Computed values

the gas-phase dissociative ionization e⁻ + Rh(hfac)(cod) → Rh(cod)⁺ + hfac + 2 e⁻ (cod: 1,5-cyclooctadiene, hfac: hexafluoroacetylacetonato) was studied in PBE0-D3(BJ)//ωB97X-D3(BJ) (remark: not checked against measurements), where its 0 K thermochemical threshold energy equals 10.57 eV.
the gas-phase dissociative electron attachment e⁻ + Te(vinyl)2 → Te(vinyl) + C2H3⁻ was studied in B2GP-PLYP-D3(BJ)//ωB97X-D3(BJ) (remark: not checked against measurements), where its 0 K thermochemical threshold energy equals 2.02 eV.